{"compound": "thermal ALD of Co on Co(0001) from Co(N,N′-dimethylacetamidinate)2, then HCOOH", "system": "doses: 10 Pa for 2 s then 100 Pa for 10 s, with 5 s purges, Me-amd: N,N'-dimethylacetamidinate", "method": "a mean-field microkinetic model on r2SCAN+rVV10//rev-vdW-DF2 (worse than guessing on published processes)", "remark": "this model missed its lab check; the model has no sink for the precursor's carbon, so any that stays limits growth; the precursor may be bound too weakly, as this method favours another spin; saturation is unsure, as dense layers rebuild the surface; no growth of Co, with solid C favoured; that may be false, as this functional puts deposition too far uphill; a gap in growth may be false, as a full layer can jam in the model", "net GPC (Co, 200 °C) [atoms/nm²]": 0.00}